Calculated properties

La_Si substitution in amorphous HfO2 and amorphous SiO2 stacked between TiN(001) electrodes with 1.7 more O atoms per nm², 3.5 Å from the electrode's outer plane at interface 2 (with the amorphous SiO2), in the amorphous SiO2, at a site bonded to 4 O, 8.6×10¹³ per cm² by LAK (remark: one site in one model; the defect moves or rebonds away from this site; includes another atom's leaving its site) → number of Bader electrons that the electrode gains from the defect -0.38, Bader charge of the La atom 2.24 e
clean MgO(100) surface, I atom (bonded to Si, and to Mg of the surface; one of 2 alike) of intact adsorbed SiH2I2, adsorption density 0.71 nm⁻² by r2SCAN ΔSCF on r2SCAN+rVV10 geometries (remark: its lab check passed, but had no case like this) → core-level I 3d5/2 binding energy (from the vacuum level of the adsorbate-free surface, calibrated to one measured line) 623.88 eV
α-AlF3(01-12) at the hexacoordinated surface site, reaction Al* + 3 F* + 2 Sn(acac)2(g) → Al vacancy + AlF(acac)2(g) + 2 SnF(acac)(g) at a top Al atom (originally bonded to 6 F), 1.92 nm² surface cell by RPBE//r2SCAN+rVV10 (remark: r2SCAN+rVV10 missed its lab check on which materials etch) → overall reaction energy per atom removed 1.67 eV
clean (10-10)-oriented AlN surface, reaction Mg(C5H5)2(g) → MgC5H5* + C5H5* (dissociative adsorption; MgC5H5 goes to the Al atom and C5H5 to the N atom) at two top atoms that face each other across a trough (bare Al and bare N), 1.23 nm² surface cell by r2SCAN+rVV10 (remark: crowded by its periodic images; the saddle covers only part of the step) → Mg-Al distance at the transition state (a bond that the reaction forms) 2.80 Å, C-N distance at the transition state (a bond that the reaction forms) 2.10 Å, Mg-C distance at the transition state (a bond that the reaction breaks, shortest of 5) 2.22 Å, Mg-C distance at the transition state (a bond that the reaction breaks, longest of 5) 4.18 Å, lower bound on the transition state's imaginary frequency 313 cm-1
Si(100)-(2×1), with one F on each dimer atom, etch step (*Si)2SiF2 + Cl2(g) → (*Si)SiClF2 + *SiCl (Cl2 breaking the Si-Si back bond; once the site has reacted with 1 F2), 1.18 nm² cell by r2SCAN+rVV10 → Si-Cl distance at the transition state (a bond that the reaction forms, shorter of two) 2.65 Å, Si-Cl distance at the transition state (a bond that the reaction forms, longer of two) 4.02 Å, Cl-Cl distance at the transition state (a bond that the reaction breaks) 2.24 Å, Si-Si distance at the transition state (a bond that the reaction breaks) 2.71 Å
adsorbate-free GaP(110), reaction AsH2C(CH3)3(g) → AsHC(CH3)3* + H* (dissociative adsorption; AsHC(CH3)3 goes to the Ga atom and H to the P atom) at two bonded surface atoms (bare Ga and bare P), 1.25 nm² supercell by r2SCAN+rVV10 (remark: charges from the smooth valence density) → total Bader charge of the atoms that came from the gas (at the transition state) 0.00 e, total Bader charge of the atoms that came from the gas (with the products adsorbed) -0.59 e
the reaction Co(iPr-amd)2* → Co(CH3CH(CH2)NC(CH3)NCH(CH3)CH3)(iPr-amd)* + H* on Co/Si-terminated CoSi(100) precovered with 14.1 Si per nm², 1.56 nm² cell, iPr-amd: N,N'-diisopropylacetamidinate by r2SCAN+rVV10//rev-vdW-DF2 (remark: the same calculation in rev-vdW-DF2 missed its lab check on clean surfaces' barriers; the surface itself rearranges; DFT didn't follow the whole path; the slab's lower magnetic state isn't used; may be bound too weakly, as this method favours another spin) → activation barrier from the adsorbed reactant 2.29 eV, energy of the transition state relative to the gas-phase reactant 0.61 eV
ZrSi2 [Cmcm], F trapped at a vacancy of Zr by PBEsol on rescaled r2SCAN geometries (remark: not checked against measurements) → log10 of the vacancies per host atom needed to trap half of the F (100 °C) -22.0, log10 of the vacancies per host atom needed to trap half of the F (400 °C) -12.6, log10 of the vacancies per host atom needed to trap half of the F (800 °C) -8.2
a-Al2O3/a-InGa3Zn2O8 stack, Sn on Ga's site with added H (charge +2; 0.6 Å into the amorphous InGa3Zn2O8 from the interface; nearest its centre are O at 0.9 Å, Sn at 1.3 Å and H at 1.3 Å) in a stack by PBEsol on HSE06 geometries (remark: atoms' shifts narrowly missed their lab check; one small model of the interface; includes a wider rearrangement of the stack; an unsure alignment) → initial-state Ga 2p binding-energy shift caused by the defect (one atom 3.8 Å from the defect's centre) 0.49 eV, initial-state O 1s binding-energy shift caused by the defect (one atom 3.9 Å from the defect's centre) -0.13 eV, initial-state Ga 2p binding-energy shift caused by the defect (one atom 4.0 Å from the defect's centre) -0.20 eV, initial-state O 1s binding-energy shift caused by the defect (one atom 4.1 Å from the defect's centre) 0.77 eV, initial-state Ga 2p binding-energy shift caused by the defect (one atom 4.2 Å from the defect's centre) 0.80 eV
the reaction AlCl3* → AlCl2* + Cl* on Al/Rh-terminated RhAl(110) precovered with 11.9 F per nm², 1.01 nm² cell by harmonic transition-state theory on RPBE//rev-vdW-DF2 (remark: the surface itself rearranges; the layer rearranges into a lower form than its reference; an adsorbed state may be short-lived; it may split as it lands; counts from the reactant's rearranged layer; may include a further rebuilding of the surface; may be too fast, as any rise to the separated fragments isn't counted; the reactant is unbound in this method, so this means little) → log10 of the forward rate constant in s⁻¹ (200 °C) 12.0, log10 of the forward rate constant in s⁻¹ (300 °C) 12.1, log10 of the forward rate constant in s⁻¹ (400 °C) 12.2
wz-AlN:In,Gd with 4.17% In and 4.17% Gd as percentages of all cation sites, fully relaxed, one Al44In2Gd2N48 SQS, uniform switching through the layered hexagonal (P6_3/mmc) structure by PBEsol (remark: the same calculation in r2SCAN+rVV10 missed its lab check; real films switch at far lower fields) → intrinsic coercive field from the path's steepest slope (forward) 27.4 MV/cm, intrinsic coercive field from the path's steepest slope (backward) 27.0 MV/cm
α-cristobalite SiO2(101) with a single-silanol density of 4.9 nm⁻², band of the Si-O stretch of OH bonded to Si (mixed with the motion of the slab's own bonds; 3 modes per cell) at the reacting site after the step Hf-O-H* + ZnEt2 → Hf-O-ZnEt* + C2H6 (earlier: HfCl4 binds at O-H and loses Cl as HCl, then H2O replaces the grafted group's Cl with OH, releasing HCl (three times)), cell area 1.6 nm² by PBEsol (remark: not checked against measurements; another conformer than in r2SCAN+rVV10; the product may have lower forms) → infrared intensity (per cell, field normal to the surface) 140 km/mol
the reaction Zr(CH3)2Cp2* → Zr(cyclo[CCHCHCHCH])(CH3)2(Cp)* + H* on Al-terminated D023-ZrAl3(110) by optB88-vdW//rev-vdW-DF2 (remark: the same calculation in rev-vdW-DF2 missed its lab check) → activation barrier from the adsorbed reactant 0.80 eV, energy of the transition state relative to the gas-phase reactant -0.03 eV
shorted capacitor of wurtzite Al0.67Sc0.33N (0001) on Pt(111) and under Ti(0001), 8 cation planes thick, ordered alloy with zigzag chains of the rarer cation, fcc Pt and hcp Ti strained to fit the film, single domain, at the bottom electrode by RPBE on r2SCAN+rVV10 geometries (remark: the same calculation in r2SCAN+rVV10 missed its lab check; an electrode reconstructed; an interface reacted; includes any change in the interface's bonding) → change in the electron barrier on polarization switching (pointing away from the electrode minus toward it) -0.75 eV
Ge(111)–Cl (one Cl per surface Ge) after uptake of 14.4 O per nm², 1.25 nm² surface cell by HSE06//r2SCAN+rVV10 (remark: a rebuilt layer, which a real surface needn't reach; r2SCAN+rVV10 missed its lab check on level shifts) → shift of the vacuum level from the unmodified surface (against the potential deep in the slab) -0.15 eV
theta-Al2O3 [No. 12], Al-site Si, Al site in a shell of 4 O, mean radius 1.77 Å, charge states +1 and 0 with net moments of 0 μB and 1 μB respectively by r²SCAN (remark: one charge is never the lowest (negative U); such barriers missed their lab check, and real ones can be far lower) → classical capture barrier from the configuration-coordinate curves (hole capture at charge 0) 0.94 eV